Computed values

rev-vdW-DF2 gives CCHCHC* → CHCHC* + C* on Ru(10-11) a TS bond distance of the cleaving C–C bond of 2.07 Å, a magnitude of the TS imaginary frequency with the slab atoms held fixed of 503 1/cm, a total net Bader charge of the adsorbed species in the TS geometry of -1.25 e and a ZPE correction to the forward barrier of -0.07 eV.